DFT results

| Compound | Space group | Case | Functional | Average DOS within approximately ±0.4 eV of the Fermi level [states/eV per atom] |
|---|---|---|---|---|
| GeSc₅Te₅ | P1̄, #2 | Br_Te center (site 3 of 3), 1 out of 15 | BEEF-vdW | 0.383 |